DFT results

We ran r2SCAN+rVV10 with HSE06 band edges on P6_3/mmc Tc(0001) on top of C2/c Al2Ge2O7(11-1) (remark: this method failed a lab check: a barrier's change between two metals on one substrate) and found that its electron injection barrier is 1.25 eV and its hole injection barrier is 4.41 eV.
When Si(100) with a Co2Si overlayer is calculated with r2SCAN with HSE06 band edges, the electron injection barrier is 0.535 eV and the hole injection barrier is 0.584 eV.